First-principles data

formula & system & method & remark & result \\
\hline
Ti on Si's site near the interface of SiO2 on the polar faces of 4H-SiC & 1.3 Å into the 4H-SiC from interface 2, the C face, (000-1), of 4H-SiC against SiO2, at a site bonded to 4 C & HSE06 & one site in one model & total spin magnetic moment (q = +1) 1 Bohr magnetons; shortest bond distance from the Ti atom, to a neighbouring C, charge state +1 1.973 Å; IAO charge on the titanium atom (q = +1) 1.25 e; largest Hirshfeld atomic magnetic moment, on C, in charge state +1 0.31 Bohr magnetons \\
As dangling bond (backed by one As, one Ga and one In) with added O near the interface of Al₂O₃ on As-terminated In₀.₅Ga₀.₅As(001) & interface 1 (Al₂O₃ on the upper As-terminated In₀.₅Ga₀.₅As(001) face), 0.9 Å into the In₀.₅Ga₀.₅As & HSE06 & one site in one model; the passivant also bonds to other atoms & total spin magnetic moment (q = -1) 0.00 Bohr magnetons; shortest bond distance from the O atom, to a neighbouring Al, charge state -1 1.827 Å; IAO charge on the oxygen atom (q = -1) -0.81 e \\
O vacancy with added H and OH near the interface of GeO2 on Ge(001) & at a depth of 0.4 Å in amorphous GeO₂ from interface 1 & HSE06 & one site in one model & total spin magnetic moment (q = 0) 0.00 Bohr magnetons \\
Ga vacancy with 3 added H near the amorphous SiO₂/amorphous InGaZnO₄ interface & at a depth of 2.6 Å in amorphous InGaZnO₄ from interface 1 & HSE06 & one site in one model; the passivant doesn't stay bonded at the defect & total spin magnetic moment (q = +4) 0.00 Bohr magnetons \\
an As vacancy near the interface of pseudomorphic In0.5Ga0.5P on GaAs(001) & 7.7 Å into the GaAs from interface 1, at a site bonded to 4 Ga & HSE06 & one site in one model & total spin magnetic moment (q = +1) 0.00 Bohr magnetons; minimum Ga–Ga distance across the vacancy (q = +1) 2.96 Å \\
SiO2 on Si0.75Ge0.25(001) strained to Si & Si dangling bond (backed by two Si and one Ge, a centre of the Pb family) with added S near the interface, 0.9 Å into the Si0.75Ge0.25 from interface 1 & HSE06 & one site in one model & total spin magnetic moment (q = -1) 0.00 Bohr magnetons; shortest bond distance from the S atom, to a neighbouring Si, charge state -1 2.015 Å; IAO charge on the sulfur atom (q = -1) -0.65 e \\
O vacancy near the interface in HfO₂/SiO₂/Si(110) & in amorphous SiO₂, 1.9 Å from interface 1 with the upper Si(110) face, site coordinated by 2 Si & HSE06 & one site in one model; the defect moves or rebonds away from this site & total spin magnetic moment (q = +2) 0.00 Bohr magnetons; minimum Si–Si distance across the vacancy (q = +2) 4.47 Å \\
H_i near the SiO₂/Al₀.₂₅Ga₀.₇₅N interface, both polar faces of Al₀.₂₅Ga₀.₇₅N & N-face (0001̄) Al₀.₂₅Ga₀.₇₅N/SiO₂ interface 2, 4.8 Å on the Al₀.₂₅Ga₀.₇₅N side, bonded to 1 N in charge state +1, to 3 Al in charge state -1 & HSE06 & one site in one model & total spin magnetic moment (q = -1) 0.00 Bohr magnetons; shortest bond distance from the H atom, to a neighbouring Al, charge state -1 1.755 Å; IAO charge on the hydrogen atom (q = -1) -0.30 e \\
V_O with added S near the a-HfO₂/a-Al₂O₃ interface & at a depth of 0.1 Å in amorphous Al₂O₃ from interface 1 & HSE06 & one site in one model; its depth differs with its charge & total spin magnetic moment (q = +2) 0.00 Bohr magnetons; shortest bond distance from the S atom, to a neighbouring O, charge state +2 1.725 Å; IAO charge on the sulfur atom (q = +2) 0.06 e \\
N_O point defect close to the interface of amorphous Al₂O₃ on amorphous InGaZn₄O₇ & z = 6.4 Å into a-InGaZn₄O₇ (z = 0 at interface 1), bonding neighbors: 1 Ga, 1 In, 2 Zn & HSE06 & one site in one model & total spin magnetic moment (q = +5) 0.00 Bohr magnetons; shortest bond distance from the N atom, to a neighbouring O, charge state +5 1.231 Å; IAO charge on the nitrogen atom (q = +5) 0.25 e \\
interstitial O atom near the interface of Al₂O₃ with GaN(0001) & 2.2 Å into the GaN from interface 1, the Ga face, (0001), of GaN against Al2O3, bonded to 4 Ga at charge +2, bonded to 3 Ga at charge -2 & HSE06 & one site in one model & total spin magnetic moment (q = -1) 1 Bohr magnetons; shortest bond distance from the O atom, to a neighbouring Ga, charge state -1 1.796 Å; IAO charge on the oxygen atom (q = -1) -0.76 e; largest Hirshfeld atomic magnetic moment, on N, in charge state -1 0.68 Bohr magnetons \\
B_Si point defect near the interface of SiO₂ on Si₃N₄ & distance to interface 2 = 0.8 Å, in a-SiO₂, nearest neighbors 1 × N, 3 × O & HSE06 & one site in one model & total spin magnetic moment (q = +1) 0.00 Bohr magnetons; shortest bond distance from the B atom, to a neighbouring O, charge state +1 1.354 Å; IAO charge on the boron atom (q = +1) 0.64 e \\
V_Ge near the fully strained Si₀.₅Ge₀.₅/Si(001) heterointerface & 7.7 Å from interface 1 on the Si₀.₅Ge₀.₅ side, at a site with 3 Ge and 1 Si nearest neighbours & HSE06 & one site in one model; the defect moves or rebonds away from this site & total spin magnetic moment (q = -2) 0.00 Bohr magnetons; shortest Si-Ge internuclear distance across the vacancy with the defect in charge state -2 2.44 Å \\
O_i near a-Al₂O₃ on β-Ga₂O₃(2̄01) & 4.2 Å into the β-Ga2O3 from interface 1, bonded to 2 O at charge +2, bonded to 3 Ga at charge -2 & HSE06 & one site in one model; its depth differs with its charge & total spin magnetic moment (q = +1) 1 Bohr magnetons; shortest bond length of the O atom, to O, charge state +1 1.295 Å; IAO charge on the oxygen atom (q = +1) -0.14 e; largest Hirshfeld atomic magnetic moment, on O, in charge state +1 0.49 Bohr magnetons \\
an O vacancy with added S near the interface of amorphous HfO2 on amorphous InGaZnO4 & 5.7 Å into the amorphous HfO2 from interface 1 & HSE06 & one site in one model & total spin magnetic moment (q = 0) 0.00 Bohr magnetons; shortest bond distance from the S atom, to a neighbouring Hf, charge state 0 2.431 Å; IAO charge on the sulfur atom (q = 0) -0.48 e \\
an O dangling bond (backed by one Si) with added H near the interface of amorphous SiO2 on monolayer MoS2 & 0.8 Å into the amorphous SiO2 from interface 2 & HSE06+D3(BJ) & one site in one model & total spin magnetic moment (q = 0) 0.00 Bohr magnetons \\